First-principles data

K2Au2GeSe4 (space group Fddd)
functional: GGA-PBE
remark: without LO-TO splitting
highest optical phonon frequency at Γ: 269 cm⁻¹

KLaHfO4 (space group P4/nmm)
functional: GGA-PBEsol
CBM effective mass: 1.09 m_0